Calculated properties

We ran ωB97X-D3(BJ) on the transition state of the gas-phase ligand exchange Ru(Me-amd)2(CO)2 + BCl3 → Ru(Me-amd)Cl(CO)2 + BCl2N(C(CH3)(NCH3))(CH3) (singlet path, step 2 of 2; Me-amd: N,N'-dimethylacetamidinate) and found that its separation of the boron and nitrogen atoms between which the reaction forms a bond is 1.47 Å and its Mayer bond order (MBO) of the B–N bond created during the reaction is 1.28.